DFT results

1. Ca2GaSi [Amm2], (010) surface plane, 8.8 Å thick film: PBEsol γ_surf 1.0 J/m^2